First-principles data

r²SCAN predicts that Na2LiLu3S6 [C2/m] has a mean atomic volume of 21 Å³ per atom.